First-principles data

| formula | space group | functional | remark | formation enthalpy [eV/atom] | experiment |
|---|---|---|---|---|---|
| In$_{2}$ScGaN$_{4}$ | Cm, #8 | DFT (r2SCAN) | - | -0.49 | - |
| ZrTiCSe | P-6m2 | DFT-LDA | doubtful: it includes the strain energy of another functional's geometry | -1.24 | - |
| beta-divanadium nitride | - | BLYP | doubtful: it includes the strain energy of another functional's geometry | -0.89 | formation enthalpy = -264.5 kJ/mol (298 K) |
| Au$_{2}$Mg$_{2}$Sr$_{2}$SiGe$_{3}$ | C2, #5 | r2SCAN+SOC | - | -0.58 | - |